Simulation summary

SnSi₂O₆ in C2 was studied in PBEsol (remark: doubtful: it includes the strain energy of another functional's geometry), where its mixing enthalpy with respect to P3221 SiO₂ and P3221 SnO₂ equals 4.095 meV per atom.